Relaxed structures from a DFT study of a free-standing (100) film of 6 cation layers cut from polar orthorhombic (Pca21) ZrO2; polar axis c, 1×2 cell, bare, doped with 1 Be for Zr and 1 O vacancy per 51 Å² cell

They can include metastable forms, forms that only their symmetry keeps from distorting, and reference structures, such as a clean host or a free molecule. Many lattices were held, and may come from another functional. Learned potentials proposed many of the starting structures, and made any amorphous part.

A film (1 Be, 47 O and 23 Zr atoms), relaxed in r2SCAN+rVV10:
71
Lattice="5.0622 0 0 0 10.1693 0 0 0 29.4" pbc="T T F"
O 2.526 2.45 7.019
O 2.526 7.536 7.018
O 0.04 0.049 7.177
O 0.04 5.133 7.173
Zr 1.327 3.733 7.95
Zr 1.327 8.817 7.953
Zr 3.787 1.245 8.098
Zr 3.789 6.329 8.096
O 4.904 2.766 8.83
O 4.901 7.852 8.832
O 2.471 5.011 9.037
O 2.469 10.095 9.042
O 2.465 2.478 9.628
O 2.46 7.564 9.626
O 4.877 0.291 9.9
O 4.879 5.374 9.892
Zr 3.776 3.744 10.564
Zr 3.768 8.83 10.566
Zr 1.347 1.219 10.827
Zr 1.348 6.301 10.824
O 0.314 2.912 11.476
O 0.297 7.987 11.483
O 2.702 5.025 11.807
O 2.698 10.109 11.818
O 2.719 2.487 12.226
O 2.705 7.572 12.221
O 0.309 0.391 12.592
O 0.313 5.472 12.587
Zr 1.379 3.746 13.214
Zr 1.358 8.83 13.214
Zr 3.751 1.203 13.505
Zr 3.763 6.301 13.492
O 4.811 2.94 14.116
O 4.789 8.042 14.126
O 2.419 5.031 14.495
O 2.396 10.114 14.515
O 2.391 7.58 14.847
O 2.419 2.482 14.863
O 4.804 5.491 15.241
O 4.789 0.418 15.264
Zr 3.797 3.736 15.851
Zr 3.727 8.847 15.876
Zr 1.365 6.297 16.136
Zr 1.35 1.215 16.175
O 0.387 2.985 16.768
O 0.266 7.998 16.787
O 2.741 5.05 17.115
O 2.683 10.117 17.175
O 2.801 2.511 17.542
O 2.668 7.574 17.505
O 0.272 0.388 17.896
O 0.355 5.488 17.911
Zr 1.517 3.838 18.5
Zr 1.297 8.8 18.535
Zr 3.774 6.321 18.78
Zr 3.742 1.165 18.852
O 4.652 8.047 19.45
O 0.01 2.835 19.484
O 2.292 0.009 19.722
O 2.697 4.932 19.736
O 2.636 2.496 20.342
O 2.031 7.618 20.261
O 4.691 0.345 20.61
O 5.017 5.623 20.576
Be 0.544 7.137 20.87
Zr 4.173 3.854 20.978
Zr 1.267 1.278 21.329
Zr 3.438 8.928 21.256
O 4.832 7.863 22.015
O 0.228 2.808 22.199
O 2.315 0.031 22.382

A film (1 Be, 47 O and 23 Zr atoms), relaxed in r2SCAN+rVV10:
71
Lattice="5.0622 0 0 0 10.1693 0 0 0 29.4" pbc="T T F"
O 2.456 2.44 7.024
O 2.459 7.532 7.043
O 5.026 0.024 7.169
O 5.028 5.114 7.172
Zr 1.255 3.723 7.958
Zr 1.251 8.812 7.97
Zr 3.72 1.23 8.094
Zr 3.725 6.315 8.104
O 4.845 2.734 8.846
O 4.852 7.816 8.864
O 2.41 4.999 9.029
O 2.408 10.088 9.038
O 2.396 2.471 9.632
O 2.404 7.554 9.659
O 4.83 0.247 9.877
O 4.829 5.334 9.886
Zr 3.7 3.735 10.575
Zr 3.709 8.823 10.586
Zr 1.274 1.207 10.816
Zr 1.266 6.295 10.831
O 0.21 2.863 11.509
O 0.207 7.948 11.529
O 2.611 5.019 11.79
O 2.617 10.104 11.797
O 2.636 2.483 12.226
O 2.631 7.571 12.273
O 0.214 0.339 12.563
O 0.212 5.427 12.579
Zr 1.293 3.738 13.218
Zr 1.293 8.829 13.241
Zr 3.701 1.212 13.488
Zr 3.708 6.301 13.514
O 4.758 2.902 14.178
O 4.792 7.967 14.204
O 2.369 5.032 14.468
O 2.35 10.125 14.47
O 2.316 2.511 14.837
O 2.372 7.572 14.935
O 4.755 0.332 15.212
O 4.772 5.458 15.264
Zr 3.631 3.801 15.859
Zr 3.73 8.808 15.932
Zr 1.291 1.18 16.086
Zr 1.265 6.352 16.222
O 0.028 2.761 16.915
O 0.262 8.023 16.928
O 2.671 0 17.053
O 2.565 5.056 17.122
O 2.529 2.544 17.423
O 2.713 7.615 17.66
O 0.348 0.382 17.876
O 0.148 5.359 17.904
Zr 1.192 3.705 18.512
Zr 3.813 1.424 18.563
Zr 1.427 9.011 18.696
Zr 3.764 6.373 18.916
O 3.107 9.975 19.531
O 4.774 2.874 19.607
O 0.186 7.634 19.629
O 2.353 4.975 19.696
O 2.336 2.261 20.143
O 2.757 7.535 20.501
O 0.762 10.077 20.491
O 4.718 5.266 20.691
Be 2.144 0.668 20.821
Zr 3.335 3.84 21.078
Zr 4.217 9.042 21.248
Zr 1.219 6.421 21.352
O 3.095 0.262 22.001
O 2.218 4.88 22.29
O 0.21 7.715 22.376

A film (1 Be, 47 O and 23 Zr atoms), relaxed in r2SCAN+rVV10:
71
Lattice="5.0622 0 0 0 10.1693 0 0 0 29.3" pbc="T T F"
O 2.457 2.456 6.985
O 2.466 7.548 6.98
O 5.031 0.047 7.134
O 5.035 5.134 7.122
Zr 1.256 3.741 7.913
Zr 1.262 8.825 7.916
Zr 3.722 1.249 8.057
Zr 3.728 6.334 8.05
O 4.841 2.762 8.797
O 4.852 7.842 8.804
O 2.409 5.02 8.987
O 2.405 10.104 9
O 2.395 2.489 9.595
O 2.405 7.573 9.588
O 4.826 5.359 9.834
O 4.82 0.283 9.851
Zr 3.706 3.753 10.528
Zr 3.708 8.837 10.532
Zr 1.278 1.223 10.786
Zr 1.278 6.309 10.77
O 0.218 2.89 11.458
O 0.227 7.979 11.459
O 2.626 5.036 11.751
O 2.627 10.118 11.769
O 2.633 2.497 12.197
O 2.645 7.586 12.183
O 0.23 0.375 12.542
O 0.228 5.453 12.513
Zr 1.286 3.747 13.18
Zr 1.307 8.841 13.177
Zr 3.704 6.299 13.436
Zr 3.699 1.225 13.463
O 4.735 2.932 14.111
O 4.764 8.008 14.117
O 2.349 5.052 14.424
O 2.359 10.127 14.465
O 2.313 2.508 14.831
O 2.331 7.604 14.808
O 4.753 0.4 15.2
O 4.745 5.454 15.154
Zr 3.668 3.764 15.839
Zr 3.691 8.847 15.806
Zr 1.304 6.273 16.074
Zr 1.296 1.218 16.156
O 0.157 2.891 16.845
O 0.229 7.935 16.836
O 2.48 4.951 17.043
O 2.633 10.087 17.093
O 2.609 2.489 17.482
O 2.815 7.53 17.463
O 0.227 0.248 17.807
O 0.069 5.573 17.77
Be 4.313 6.999 17.959
Zr 1.25 3.975 18.421
Zr 1.445 8.801 18.509
Zr 3.784 1.271 18.67
O 4.763 7.753 19.327
O 0.066 2.642 19.453
O 2.332 0.174 19.621
O 2.645 2.798 20.179
O 0.899 4.92 20.239
O 2.08 7.919 20.349
O 4.749 0.336 20.474
Zr 4.242 3.864 21.004
Zr 0.392 6.815 20.969
Zr 1.251 1.484 21.119
Zr 3.382 9.244 21.287
O 3.839 5.677 21.537
O 0.188 2.754 22.225
O 4.748 8.184 22.206
O 2.311 0.346 22.32

A film (1 Be, 47 O and 23 Zr atoms), relaxed in r2SCAN+rVV10:
71
Lattice="5.0622 0 0 0 10.1693 0 0 0 29.3" pbc="T T F"
O 2.459 2.452 7.038
O 2.465 7.537 7.022
O 5.031 0.031 7.165
O 5.032 5.113 7.159
Zr 1.254 3.734 7.968
Zr 1.262 8.817 7.958
Zr 3.728 1.235 8.094
Zr 3.729 6.32 8.085
O 4.862 7.815 8.844
O 4.851 2.735 8.855
O 2.416 5.012 9.033
O 2.414 10.095 9.033
O 2.401 2.48 9.649
O 2.414 7.561 9.63
O 4.839 0.249 9.873
O 4.844 5.324 9.863
Zr 3.712 3.74 10.58
Zr 3.72 8.822 10.573
Zr 1.28 1.205 10.822
Zr 1.283 6.291 10.803
O 0.199 2.847 11.525
O 0.226 7.944 11.501
O 2.628 5.024 11.794
O 2.628 10.104 11.793
O 2.651 7.573 12.225
O 2.622 2.483 12.253
O 0.222 5.412 12.534
O 0.221 0.33 12.561
Zr 1.272 3.726 13.23
Zr 1.32 8.825 13.218
Zr 3.715 1.209 13.499
Zr 3.71 6.279 13.465
O 4.753 2.885 14.195
O 4.809 7.946 14.161
O 2.355 5.034 14.468
O 2.373 10.114 14.483
O 2.316 2.507 14.882
O 2.38 7.574 14.857
O 4.779 0.344 15.207
O 4.761 5.398 15.162
Zr 3.625 3.78 15.904
Zr 3.746 8.796 15.858
Zr 1.297 6.245 16.093
Zr 1.302 1.187 16.159
O 0.324 7.928 16.848
O 0.041 2.794 16.952
O 2.403 4.912 17.122
O 2.668 10.093 17.071
O 2.499 2.467 17.528
O 2.939 7.555 17.554
O 0.01 5.519 17.725
O 0.254 0.22 17.813
Be 4.428 6.99 18.064
Zr 1.064 3.922 18.478
Zr 1.533 8.833 18.544
Zr 3.8 1.273 18.593
O 0.056 7.635 19.361
O 2.428 0.242 19.649
O 4.883 2.68 19.566
O 2.336 3.016 20.169
O 0.264 5.053 20.258
O 2.378 7.989 20.338
O 4.903 0.252 20.463
Zr 3.856 3.997 21.136
Zr 0.995 6.743 21.089
Zr 1.168 1.584 21.178
Zr 3.566 9.274 21.35
O 2.63 5.489 21.657
O 4.992 2.767 22.227
O 4.867 7.927 22.153
O 2.383 0.42 22.278

A film (1 Be, 47 O and 23 Zr atoms), relaxed in r2SCAN+rVV10:
71
Lattice="5.0622 0 0 0 10.1693 0 0 0 29.3" pbc="T T F"
O 2.418 2.576 7.037
O 2.427 7.666 7.012
O 4.992 5.235 7.138
O 4.989 0.152 7.163
Zr 1.21 3.861 7.959
Zr 1.222 8.94 7.954
Zr 3.688 1.358 8.093
Zr 3.691 6.443 8.067
O 4.825 7.931 8.84
O 4.817 2.852 8.85
O 2.373 0.05 9.031
O 2.377 5.14 9.014
O 2.372 7.688 9.616
O 2.368 2.604 9.653
O 4.811 5.435 9.834
O 4.801 0.366 9.87
Zr 3.68 3.864 10.575
Zr 3.672 8.947 10.568
Zr 1.239 1.331 10.819
Zr 1.24 6.413 10.78
O 0.159 2.965 11.518
O 0.167 8.051 11.501
O 2.579 0.056 11.793
O 2.585 5.149 11.767
O 2.596 7.698 12.206
O 2.577 2.601 12.27
O 0.175 5.516 12.498
O 0.169 0.449 12.559
Zr 1.228 3.848 13.231
Zr 1.266 8.948 13.209
Zr 3.675 6.405 13.424
Zr 3.671 1.327 13.513
O 4.706 3.003 14.18
O 4.764 8.054 14.158
O 2.334 5.16 14.429
O 2.33 0.058 14.491
O 2.324 7.696 14.82
O 2.277 2.624 14.927
O 4.741 5.506 15.113
O 4.754 0.435 15.216
Zr 3.607 3.927 15.88
Zr 3.674 8.906 15.864
Zr 1.251 6.404 16.057
Zr 1.274 1.256 16.185
O 5.029 2.848 16.908
O 0.223 8 16.851
O 2.657 0.037 17.092
O 2.296 5.006 17.051
O 2.806 7.607 17.488
O 2.463 2.578 17.627
O 4.907 5.543 17.693
O 0.273 0.295 17.858
Be 4.277 7.046 18.027
Zr 0.988 4.004 18.348
Zr 3.766 1.345 18.628
Zr 1.411 8.857 18.647
O 4.914 7.711 19.317
O 0.123 2.543 19.514
O 2.824 10.06 19.659
O 0.644 4.853 20.283
O 2.421 7.571 20.31
O 2.873 2.375 20.454
O 0.397 9.942 20.496
Zr 4.06 8.627 21.104
Zr 4.368 3.496 21.241
Zr 1.73 0.953 21.374
Zr 1.562 6.217 21.391
O 3.092 4.973 21.891
O 0.116 7.349 22.178
O 0.451 2.306 22.284
O 2.923 9.87 22.288

A film (1 Be, 47 O and 23 Zr atoms), relaxed in r2SCAN+rVV10:
71
Lattice="5.0622 0 0 0 10.1693 0 0 0 29.3" pbc="T T F"
O 2.395 2.6 6.981
O 2.407 7.716 7.03
O 4.977 5.297 7.139
O 4.966 0.189 7.153
Zr 1.198 3.891 7.915
Zr 1.19 8.984 7.959
Zr 3.656 1.404 8.063
Zr 3.674 6.487 8.08
O 4.776 2.915 8.801
O 4.796 7.988 8.87
O 2.351 0.091 9.021
O 2.361 5.165 8.972
O 2.328 2.641 9.586
O 2.335 7.73 9.651
O 4.772 0.425 9.869
O 4.768 5.51 9.856
Zr 3.633 3.913 10.531
Zr 3.636 9.005 10.569
Zr 1.22 1.39 10.796
Zr 1.175 6.492 10.819
O 0.159 3.052 11.465
O 0.102 8.125 11.556
O 2.515 5.194 11.731
O 2.572 0.119 11.781
O 2.598 2.676 12.168
O 2.517 7.738 12.282
O 0.184 0.522 12.569
O 0.115 5.625 12.564
Zr 1.27 3.966 13.16
Zr 1.193 8.983 13.268
Zr 3.645 1.383 13.419
Zr 3.658 6.551 13.548
O 4.83 2.992 14.136
O 4.628 8.252 14.237
O 2.261 0.177 14.428
O 2.3 5.258 14.463
O 2.389 2.73 14.722
O 2.206 7.817 14.991
O 4.717 5.605 15.2
O 4.563 0.613 15.299
Zr 1.217 1.529 15.887
Zr 3.698 3.899 15.85
Zr 3.478 9.178 16.056
Zr 1.214 6.429 16.183
O 0.337 3.151 16.664
O 4.868 7.895 16.915
O 1.834 10.131 16.98
O 2.592 5.162 17.075
O 2.77 2.501 17.419
O 2.331 7.699 17.739
O 0.187 5.396 17.855
O 4.239 0.101 17.966
Be 3.763 1.612 18.449
Zr 0.754 9.073 18.379
Zr 1.312 3.772 18.477
Zr 3.637 6.364 18.647
O 5.011 2.412 19.106
O 0.039 7.504 19.512
O 2.87 4.696 19.616
O 2.781 1.812 20.049
O 0.462 4.581 20.429
O 0.745 9.671 20.424
O 2.944 7.077 20.642
Zr 4.209 3.159 20.954
Zr 1.829 0.786 21.419
Zr 1.855 5.572 21.436
Zr 4.489 8.208 21.353
O 0.366 2.015 22.039
O 3.244 9.679 22.066
O 2.974 4.164 22.236
O 0.547 6.926 22.319

A film (1 Be, 47 O and 23 Zr atoms), relaxed in r2SCAN+rVV10:
71
Lattice="5.0622 0 0 0 10.1693 0 0 0 29.1" pbc="T T F"
O 0.014 0.29 7
O 2.514 2.811 6.995
O 0.037 5.407 6.99
O 2.579 7.945 7.012
Zr 3.8 1.56 7.937
Zr 1.275 4.108 7.938
Zr 1.297 9.212 7.937
Zr 3.837 6.662 7.954
O 4.997 2.895 8.834
O 2.544 0.297 8.911
O 2.575 5.363 8.885
O 0.082 7.914 8.891
O 0.024 0.315 9.622
O 2.488 2.843 9.615
O 0.037 5.386 9.597
O 2.645 7.881 9.628
Zr 3.822 4.081 10.537
Zr 1.353 1.48 10.641
Zr 1.33 6.634 10.568
Zr 3.915 9.135 10.624
O 0.042 2.831 11.538
O 2.676 0.259 11.615
O 2.507 5.3 11.635
O 0.248 8.004 11.573
O 5.026 5.393 12.142
O 0.17 0.276 12.24
O 2.595 2.788 12.21
O 2.73 7.86 12.227
Zr 1.21 4.087 13.088
Zr 3.869 1.516 13.182
Zr 3.665 6.413 13.33
Zr 1.34 9.049 13.254
O 0.434 2.505 14.114
O 2.724 0.155 14.219
O 0.033 7.621 14.229
O 2.284 5.312 14.316
O 4.859 4.934 14.749
O 2.502 7.791 14.816
O 0.253 0.006 14.873
O 3.1 2.631 14.893
Be 4.489 3.386 15.29
Zr 1.584 1.508 15.744
Zr 1.064 6.398 15.682
Zr 3.879 9.078 15.743
O 0.185 2.802 16.569
O 4.9 7.663 16.824
O 2.439 10.001 16.859
O 0.333 5.288 17.387
O 2.345 7.166 17.353
O 2.438 2.31 17.505
O 4.933 10.1 17.558
Zr 1.093 3.622 18.322
Zr 1.237 8.699 18.253
Zr 3.899 6.303 18.412
Zr 3.578 1.036 18.579
O 2.758 4.72 18.915
O 4.855 2.465 19.337
O 5.02 7.649 19.467
O 2.223 9.979 19.493
O 0.018 5.046 20.027
O 2.492 7.42 20.056
O 2.347 2.38 20.179
O 4.666 0.069 20.347
Zr 3.67 3.753 20.868
Zr 1.056 6.405 21.07
Zr 3.538 8.824 21.148
Zr 1.045 1.2 21.156
O 2.425 5.07 21.753
O 4.897 2.582 21.978
O 4.851 7.581 22.084
O 2.224 10.005 22.11

A film (1 Be, 47 O and 23 Zr atoms), relaxed in r2SCAN+rVV10:
71
Lattice="5.0622 0 0 0 10.1693 0 0 0 29.3" pbc="T T F"
O 2.474 2.411 7.022
O 2.45 7.473 7.052
O 5.025 5.06 7.199
O 5.03 10.147 7.165
Zr 1.268 3.674 7.975
Zr 1.244 8.758 7.975
Zr 3.729 1.187 8.089
Zr 3.717 6.266 8.12
O 4.867 2.678 8.89
O 4.835 7.773 8.885
O 2.414 10.044 9.003
O 2.416 4.948 9.052
O 2.403 2.435 9.617
O 2.374 7.511 9.667
O 4.828 0.191 9.865
O 4.825 5.305 9.903
Zr 3.702 3.699 10.583
Zr 3.695 8.777 10.584
Zr 1.252 1.179 10.789
Zr 1.225 6.282 10.877
O 0.212 2.82 11.556
O 0.215 7.948 11.573
O 2.567 10.058 11.736
O 2.581 4.989 11.836
O 2.687 2.462 12.155
O 2.666 7.552 12.263
O 0.202 0.325 12.557
O 0.124 5.377 12.575
Zr 1.356 3.705 13.202
Zr 1.351 8.87 13.206
Zr 3.756 1.331 13.516
Zr 3.625 6.201 13.553
O 4.771 2.989 14.243
O 4.991 7.73 14.35
O 2.506 10.138 14.404
O 2.049 5.204 14.486
O 2.269 2.494 14.706
O 2.453 7.697 14.811
O 4.918 0.33 15.174
O 4.493 5.345 15.361
Be 4.602 3.799 15.585
Zr 1.059 6.518 15.824
Zr 3.717 8.964 15.828
Zr 1.325 1.44 16.118
O 0.152 3.045 16.798
O 0.068 7.996 16.991
O 2.627 0.013 17.059
O 2.612 7.529 17.408
O 2.492 2.521 17.625
O 0.593 5.585 17.668
O 0.206 0.374 17.855
Zr 1.28 3.863 18.532
Zr 1.426 8.962 18.464
Zr 4.064 6.585 18.563
Zr 3.75 1.357 18.722
O 2.942 5 19.069
O 4.967 2.795 19.549
O 0.049 7.963 19.635
O 2.427 0.117 19.668
O 0.151 5.365 20.25
O 2.577 7.737 20.161
O 2.448 2.727 20.324
O 4.823 0.384 20.554
Zr 3.802 4.073 21.055
Zr 1.174 1.527 21.342
Zr 1.171 6.736 21.256
Zr 3.653 9.149 21.291
O 2.561 5.413 21.921
O 5.018 2.898 22.175
O 2.353 0.152 22.278
O 4.952 7.905 22.252

A film (1 Be, 47 O and 23 Zr atoms), relaxed in r2SCAN+rVV10:
71
Lattice="5.0622 0 0 0 10.1693 0 0 0 29.5" pbc="T T F"
O 2.613 8.113 7.02
O 0.263 5.57 7.108
O 2.722 2.893 7.177
O 0.153 0.392 7.259
Zr 3.875 6.829 7.902
Zr 1.479 4.29 8.07
Zr 3.936 1.665 8.175
Zr 1.414 9.276 8.185
O 2.987 5.366 8.94
O 5.017 8.068 8.938
O 0.289 2.896 8.955
O 2.738 0.324 9.25
O 2.506 7.892 9.588
O 0.5 5.413 9.741
O 2.846 2.904 9.786
O 0.22 0.304 9.896
Zr 1.391 1.782 10.577
Zr 3.969 8.984 10.595
Zr 4.113 4.331 10.651
Zr 1.576 6.614 11.036
O 0.07 2.917 11.58
O 0.599 8.244 11.645
O 2.61 4.946 11.884
O 3.206 7.479 11.97
O 2.221 2.052 12.418
O 0.15 5.439 12.388
O 4.18 10.037 12.417
Be 0.005 8.823 12.972
Zr 1.215 3.726 13.343
Zr 3.71 6.325 13.646
Zr 3.509 1.186 13.822
O 4.643 2.926 14.168
O 4.808 7.996 14.199
O 2.33 5 14.513
O 2.264 10.119 14.764
O 2.258 2.532 15.021
O 2.524 7.423 15.048
O 4.824 5.368 15.187
O 4.726 0.395 15.311
Zr 3.666 8.834 15.946
Zr 3.682 3.765 15.985
Zr 1.28 6.319 16.209
Zr 1.301 1.113 16.302
O 0.173 2.854 16.863
O 0.201 7.966 16.887
O 2.583 5.018 17.181
O 2.669 10.065 17.326
O 2.583 2.445 17.684
O 2.57 7.525 17.703
O 0.136 5.36 17.89
O 0.221 0.309 17.994
Zr 1.208 3.726 18.608
Zr 1.249 8.796 18.681
Zr 3.665 1.143 18.921
Zr 3.668 6.241 18.886
O 4.797 2.76 19.572
O 4.8 7.827 19.593
O 2.356 4.963 19.795
O 2.366 10.047 19.885
O 2.395 2.393 20.457
O 2.384 7.495 20.45
O 4.82 0.145 20.641
O 4.815 5.232 20.586
Zr 3.704 3.72 21.358
Zr 3.695 8.807 21.396
Zr 1.243 1.12 21.533
Zr 1.222 6.211 21.495
O 5.011 2.529 22.292
O 5.005 7.594 22.305
O 2.434 4.935 22.417
O 2.441 10.011 22.48

A film (1 Be, 47 O and 23 Zr atoms), relaxed in r2SCAN+rVV10:
71
Lattice="5.0622 0 0 0 10.1693 0 0 0 29.6" pbc="T T F"
O 2.641 7.228 7.013
O 2.536 1.993 7.113
O 0.112 4.763 7.262
O 0.04 9.892 7.435
Zr 1.34 3.293 8.005
Zr 1.379 8.4 8.004
Zr 3.835 5.97 8.136
Zr 3.752 0.889 8.327
O 2.623 4.533 8.853
O 4.879 7.574 8.983
O 4.933 2.414 9.101
O 2.407 9.664 9.159
O 2.379 7.11 9.57
O 2.385 2.164 9.736
O 4.83 5.213 10.035
O 4.552 0.14 10.227
Zr 3.697 8.431 10.498
Zr 3.607 3.617 10.611
Zr 0.954 1.348 11.001
Zr 1.179 6.295 11.117
O 0.353 8.114 11.63
O 0.106 2.937 11.718
O 2.468 4.805 11.742
O 2.86 7.506 12.116
O 2.538 2.195 12.364
O 0.253 0.348 12.728
O 0.251 5.537 12.795
Be 0.359 8.99 12.976
Zr 1.454 3.831 13.428
Zr 3.822 6.609 13.78
Zr 3.844 1.374 13.879
O 4.886 8.303 14.216
O 4.874 3.122 14.316
O 2.5 5.18 14.557
O 2.552 0.162 14.781
O 2.504 2.708 15.055
O 2.665 7.635 15.213
O 4.905 5.691 15.438
O 4.93 0.636 15.498
Zr 3.888 3.98 16.092
Zr 3.857 9.055 16.056
Zr 1.535 1.343 16.369
Zr 1.442 6.516 16.388
O 0.433 3.121 16.947
O 0.401 8.215 16.991
O 2.776 5.212 17.311
O 2.863 0.108 17.408
O 2.826 2.656 17.749
O 2.754 7.737 17.858
O 0.455 0.574 18.114
O 0.36 5.601 18.092
Zr 1.444 3.926 18.723
Zr 1.443 9.038 18.802
Zr 3.887 1.371 19.019
Zr 3.862 6.467 19.041
O 4.979 3.017 19.668
O 4.996 8.068 19.714
O 2.541 5.187 19.939
O 2.597 0.096 19.986
O 2.577 2.626 20.525
O 2.592 7.716 20.608
O 5.044 0.372 20.74
O 4.982 5.489 20.77
Zr 3.888 3.948 21.476
Zr 3.908 9.041 21.516
Zr 1.45 1.355 21.637
Zr 1.423 6.435 21.648
O 0.142 2.748 22.392
O 0.159 7.847 22.44
O 2.659 0.096 22.587
O 2.616 5.132 22.561

A film (1 Be, 47 O and 23 Zr atoms), relaxed in r2SCAN+rVV10:
71
Lattice="5.0622 0 0 0 10.1693 0 0 0 29.4" pbc="T T F"
O 0.381 4.932 7.01
O 0.359 10.012 7.054
O 2.776 2.355 7.157
O 2.778 7.459 7.195
Zr 4.198 6.175 7.943
Zr 4.169 1.096 7.96
Zr 1.568 3.662 8.085
Zr 1.56 8.747 8.125
O 2.942 4.937 8.819
O 2.912 10.047 8.88
O 0.097 2.519 9.023
O 0.096 7.596 9.047
O 0.332 5.057 9.635
O 0.309 10.152 9.688
O 2.532 2.614 9.867
O 2.521 7.729 9.913
Zr 3.987 3.896 10.565
Zr 3.942 9.036 10.612
Zr 1.271 6.462 10.84
Zr 1.279 1.384 10.852
O 2.716 5.145 11.526
O 2.651 0.057 11.61
O 4.854 2.462 11.791
O 4.802 7.548 11.792
O 0.111 4.999 12.238
O 0.004 10.106 12.337
O 2.268 2.399 12.542
O 2.13 7.389 12.609
Zr 3.719 6.125 13.204
Zr 3.627 1.073 13.318
Zr 1.024 3.641 13.535
Zr 0.817 8.61 13.554
O 2.423 5.028 14.301
O 2.172 10.036 14.325
O 4.231 7.711 14.385
O 4.695 2.493 14.451
O 5.005 5.151 14.898
O 4.674 10.125 14.996
O 2.17 2.613 15.174
O 1.627 7.554 15.276
Be 1.352 5.909 15.431
Zr 3.15 8.829 15.794
Zr 0.863 1.266 15.992
Zr 3.536 4.002 16.031
O 2.01 5.228 16.721
O 2.33 0.201 16.952
O 5.011 2.768 17.05
O 4.531 5.244 17.658
O 2.869 8.036 17.691
O 5.018 0.248 17.756
O 2.624 2.952 17.819
Zr 1.14 4.246 18.367
Zr 1.458 9.348 18.678
Zr 3.951 1.735 18.761
Zr 3.742 6.633 18.845
O 0.287 7.802 19.297
O 2.21 5.498 19.556
O 2.688 0.373 19.699
O 0.276 2.868 19.692
O 0.159 0.3 20.42
O 2.69 7.973 20.408
O 4.812 5.517 20.472
O 2.841 2.801 20.568
Zr 1.283 6.689 21.203
Zr 1.366 1.67 21.346
Zr 3.821 9.354 21.359
Zr 3.872 4.14 21.548
O 0.073 8.019 22.12
O 2.453 5.41 22.256
O 2.598 0.391 22.352
O 0.172 2.901 22.39
